First-principles data

compound	system	functional	remark	result
one Al atom on free-standing monolayer InSe with one Se vacancy in the upper face	-	HSE06+rVV10 on r2SCAN+rVV10 geometries	not checked against measurements; a trap on the path costs more to leave; from below, a trap on the path costs more to leave	permeation barrier through the sheet from the upper side, relative to the adsorption site where the atom lands 1.00 eV; out-of-plane diffusion barrier across the sheet from the bottom side, from the landing site 0.94 eV
amorphous InGaZnO4 of low density (5.53 g/cm³)	O atom (bonded to 1 Ga and 2 Zn; 2.98 Å from the defect) at interstitial H (charge -1; as H on metal; nearest metals Zn at 1.7 Å, Zn at 1.7 Å, Ga at 3.3 Å, Zn at 3.5 Å and In at 3.7 Å)	r²SCAN	such values missed their lab check; a learned potential made the glass; usually not the lowest form at this charge	nuclear quadrupole coupling constant C_Q of ¹⁷O 4.69 MHz; η (EFG) 0.52